ZrSnS4 (space group P2/m) / MACE-MPA-0+D3(BJ) (machine-learned potential) / average volume per atom: 22.4 Å^3/atom
Li4AgCl5 (space group I4/mmm) / DFT (PBEsol) / formation energy: -1.69 eV per atom
In2PSb (space group P3m1), (11-20) surface, 8.9 Å film / DFT (PBE) / average nearest-neighbor distance ⟨d_NN⟩: 2.629 angstrom / slab thickness d between the centres of the outermost atoms: 7.732 angstrom / minimum distance between any two atoms: 2.531 angstrom
Ti2CuAl (space group Pmmm), (110) surface, 4.6 Å film / DFT-LDA (remark: doubtful: it includes the strain energy of another functional's geometry) / γ_surf: 2.00 J m⁻²
CsCl-type rhodium aluminide, (110) surface, slab thickness = 6.4 Å / DFT (PBEsol) / N(E) within ~0.2 eV of E_F: 0.481 states/eV per atom
tin diselenide, neutral Se_Sn defect in a sheet, cell size N_atoms = 36 / PBE+D3(BJ) / E_vac − E_CBM: 5.27 eV
ordered Zr0.5Ti0.5Si (space group P21/m) / MACE-MPA-0 (machine-learned potential) / average volume per atom: 16.3 Å^3/atom
beta-H2CdO2, 2D form, 3-layer slab / rev-vdW-DF2 / theoretical minimum direct band gap: 1.844 eV